## K₄OCl₂ (space group C2/m, #12)
r²SCAN results
magnetization M: 0.00 μB/atom

## KScOF2 (space group P4/mmm)
r²SCAN results
magnetization M: 0.00 μB/atom

## intermetallic TiNb₂ (space group P3̄m1, #164)
r²SCAN results
remark: the magnetic order is undecided
magnetization M: 0.00 μB/atom

## intermetallic Li₂LuIr (space group F4̄3m, #216)
r²SCAN results
magnetization M: 0.00 μB/atom

## KBiO₂ (potassium bismuth oxide) (space group C2/c, #15)
GGA-PBEsol results
magnetization M: 0.00 μB/atom

## HfSeS (space group P2₁/m, #11)
r²SCAN results
magnetization M: 0.00 μB/atom

## LuAgSe2 (space group R-3m)
HSE results
magnetization M: 0.00 μB/atom

## Cs₂Zr₃Se₆ (cesium zirconium selenide) (space group Cm, #8)
r2SCAN+rVV10 results
magnetization M: 0.00 μB/atom

## Zr₂CSe MAX phase
r²SCAN results
magnetization M: 0.00 μB/atom

## intermetallic ZrCu (space group Pm3̄m, #221)
r²SCAN results
magnetization M: 0.40 μB/atom

## TbAs (space group Fm-3m)
r2SCAN+rVV10 results
remark: 4f moments left out
magnetization M: 0.00 μB/atom

## LiLuF₄ (lithium lutetium fluoride) (space group I4/mcm, #140)
r²SCAN results
magnetization M: 0.00 μB/atom

## Ce₃Ni₂Al₃B (cerium nickel aluminum boride) (space group P6̄2m, #189)
r²SCAN results
magnetization M: 0.26 μB/atom

## Sr₂AcN₂Cl (space group P3̄m1, #164)
r²SCAN results
magnetization M: 0.00 μB/atom

## intermetallic NaAuSn (space group Pnma, #62)
r²SCAN results
magnetization M: 0.00 μB/atom

## LiZrGe (space group P-62m)
r²SCAN results
magnetization M: 0.00 μB/atom

## BaGa2As2O7 (space group R-3)
r2SCAN+rVV10 results
magnetization M: 0.00 μB/atom

## intermetallic MgPtSn (space group R3̄m, #166)
r²SCAN results
magnetization M: 0.00 μB/atom

## LuTaC (lutetium tantalum carbide) (space group P3m1, #156)
r2SCAN+rVV10 results
magnetization M: 0.13 μB/atom

## BaU₄O₁₂ (barium uranium oxide) (space group Im3̄m, #229)
r²SCAN results
magnetization M: 0.00 μB/atom

## cuprostibite (Cu₂Sb)
GGA-PBEsol results
magnetization M: 0.00 μB/atom

## W₂TcSbSe₅ (space group Cm, #8)
optB86b-vdW results
magnetization M: 0.00 μB/atom

## intermetallic LuRh₃CdIn (space group P3m1, #156)
GGA-PBE results
magnetization M: 0.00 μB/atom

## Ca₄Pd₆Ge₇ (calcium palladium germanide) (space group Im3̄m, #229)
r²SCAN results
magnetization M: 0.00 μB/atom